First-principles data

compound & space group & case & method & remark & result \\
\hline
the aqueous reaction H3PO4 + In(OH)2(OInCl2(H2O))(H2O) → P(O)(OH)2(OInCl2(H2O)) + In(OH)3(H2O) & - & undissociated molecules at 1 mol/L in pure water, no explicit solvent & LC-ωPBE-D3(BJ)/SMD//B3LYP-D4 & checked against only a few measurements & change in Gibbs energy on reaction at 25 °C 3.1 kJ mol⁻¹ \\
N on O's site with added H near the interface of amorphous Al2O3 on amorphous In3GaZn2O8 & - & 2.4 Å into the amorphous In3GaZn2O8 from interface 1 & TASK & one site in one model; a metastable level in HSE06; the glass itself may hold the carrier; includes a wider rearrangement of the stack; the same calculation in HSE06 missed its lab check & (+3/+2) charge transition level above the VBM of amorphous In3GaZn2O8 1.25 eV \\
OH-terminated α-Al2O3(0001) with 15.3 bridging OH nm⁻² & - & band of the antisymmetric Si-C stretch of CH3 bonded to Si (mixed with the Al-O stretch of OH bonded to two Al; 2 modes per cell) at the reacting site before the step O-SiMe3* + Al2Me6 → O-Al2Me5* + SiMe4 (earlier: SiMe3(NMe2) binds at O-H and loses NMe2 as HNMe2), in-plane cell area of 1.4 nm² & r²SCAN+rVV10 & such values missed their lab check in r2SCAN+rVV10 & harmonic wavenumber of the lowest mode in the band 661 cm⁻¹; ν̃_harm of the band's highest-wavenumber component 667 cm⁻¹ \\
rhombohedral AlLaO3 & #167 & nearest-neighbor Sr(La)–Sr(La) pair, most stable geometry for each charge state & HSE06 & rough, as the host's stress is far from linear; depends on the cell's size; not checked against measurements & relaxation volume ΔV_rel of the 0 charge state 5.7 Å³; dE_f/dε for biaxial strain in the (001) plane, tension positive, q = 0 12 meV/%; strain derivative of the defect formation energy for uniaxial stress along [100] (tensile strain positive), charge state 0, minimum over defect orientations -45 meV/%; highest slope of formation energy vs. tensile strain among defect orientations, uniaxial stress along [100], charge 0 33 meV/% \\
a shorted capacitor of wurtzite Zn0.67Mg0.33O (0001) between Pd(111) electrodes & - & 8 cation planes thick, ordered alloy with zigzag chains of the rarer cation, fcc Pd strained to fit the film, abrupt single-domain model & HSE06 band edges on the r²SCAN+rVV10 line-up & this method missed its lab check; sensitive to spin & electron barrier height for polarization directed away from the interface 1.08 eV; Φn (P pointing toward the interface) 1.24 eV; hole barrier Φh at the interface with negative bound polarization charge 2.37 eV; Schottky barrier for holes ΦBp (P toward the contact) 2.22 eV \\
reaction Ru(chd)(CO)3* → Ru(chd)(CO)2* + CO* on Al-terminated RuAl(100) precovered with 14.9 Al per nm² & - & 1.61 nm² cell, chd: 1,3-cyclohexadiene & optB88-vdW//rev-vdW-DF2 & the same calculation in rev-vdW-DF2 missed its lab check on clean surfaces' barriers; the saddle has no imaginary mode on a rigid slab; the layer is metastable; it binds differently on the clean surface & difference in gas-referenced transition-state energy between the covered and clean surfaces (covered − clean) -0.02 eV \\
the aqueous conversion of [La(C2O4)2(H2O)4]⁻ (dodecahedral, singlet, ligand bound by 4 carboxyl O) to [La(C2O4)2(H2O)5]⁻ (square antiprismatic, singlet, ligand bound by 3 carboxyl O) & - & balanced by liquid water; ligand, in any protonation state: oxalate & ωB97M-V/SMD//B3LYP-D4 with no outer waters & not checked against measurements & standard Gibbs energy difference (products − reactants) at 25 °C 18.3 kJ mol⁻¹ \\
Hf–O bond cleavage in Hf(OH)3-OHf(OH)3 (a cluster model of HfO2) by H3PO4 in aqueous solution & - & extra explicit waters: 6, etchant: 1 M, path: new group binds to the metal first & r²SCAN-D4/SMD//B3LYP-D4 & this method missed its lab check; includes the metal's uptake of water; the metal may hold too few waters; forms with a further bridge, which can be much lower, were left out & G(reactant complex) − G(separated reactants) at 25 °C -137.6 kJ mol⁻¹; ΔG of TS1 for Hf-O bond formation at 25 °C with respect to the separate reactants -103.2 kJ mol⁻¹; free energy at 25 °C of the intermediate with the bond unbroken and a new non-aqua ligand on the metal centre, relative to the isolated reactants -159.8 kJ mol⁻¹; ΔG(separated reactants → product complex) at 25 °C -150.6 kJ mol⁻¹ \\
AlN(10-10) surface with every topmost Al capped by one NH2 and every topmost N by one H & - & C atom (bonded to 3 H and In; one of 3 alike) of intact adsorbed InMe3, adsorption density 1.08 nm⁻² & r²SCAN ΔSCF on r²SCAN+rVV10 geometries & its lab check passed, but had no case like this & C 1s binding energy (referenced to the vacuum level of the adsorbate-free surface, calibrated to one measured line) 287.49 eV \\
hydroxylated anatase TiO2(001) at a terminal OH coverage of 4.7 nm⁻² & - & C atom (bonded to 3 H and In; one of 3 alike) of intact adsorbed InMe3, adsorption density 0.78 nm⁻² & r²SCAN ΔSCF on r²SCAN+rVV10 geometries & not checked against measurements; the real surface's full reconstruction is left out & C 1s core-level shift relative to C bonded to 3 H and In in gas-phase InMe3 -0.85 eV; initial-state component of the C 1s core-level shift (CLS) with respect to C bonded to 3 H and In in the free InMe3 molecule 0.18 eV; relaxation contribution to the C 1s BE shift relative to C bonded to 3 H and In in the free InMe3 molecule -1.03 eV \\
reaction AlH2(iPr-amd)* → AlH(iPr-amd)* + H* on Co(0001) & - & iPr-amd: N,N'-diisopropylacetamidinate & harmonic transition-state theory on rev-vdW-DF2 & this method missed its lab check on barriers & lg(k_fwd/s⁻¹) at 200 °C 12.6; lg(k_fwd/s⁻¹) at 300 °C 12.6; lg(k_fwd/s⁻¹) at 400 °C 12.6; log10 of the backward rate constant in site⁻¹ s⁻¹ at 300 °C and unit coverages 13.1 \\
fluorine-terminated m-ZrO2(-111) with a F surface density of 18.0 nm⁻² & - & reaction Zr* + 4 F* + 4 NH3(g) → Zr vacancy + Zr(NH2)4(g) + 4 HF(g) at a top Zr atom (originally bonded to 6 F; already out on the surface, 6.4 Å from its lattice site), with surface reconstruction, 1.33 nm² surface cell & r²SCAN+rVV10 & this method missed its lab check on which materials etch; the surface has many rebuilt forms, and lower ones may exist; the surface is metastable, as it has a lower form & overall reaction energy per removed atom 7.82 eV \\